Computed values

At the ωB97X-D3(BJ) level, gaseous [InCl3]2 (name: indium trichloride dimer) shows a Hirshfeld (stockholder) charge of each In atom of 0.56 e, an algebraically smallest Hirshfeld charge of an individual chlorine atom of -0.22 e and a most positive Hirshfeld charge on a single Cl atom of -0.12 e.